Simulation summary

In6AsP2Sb3 in C2/m by GGA-PBEsol (remark: without LO-TO splitting) -> highest Γ-point phonon frequency 230 cm^-1
Na2CdSnSe4 in I-4 by DD-r2SCANH -> calculated E_g (direct) 2.981 eV
BrF2Rb in R-3m, -0.75% equibiaxial strain in (0001) by HISS -> calculated E_g (direct) 5.554 eV
La2PtRh3 in R-3m by HSE -> bulk modulus B_0 151 GPa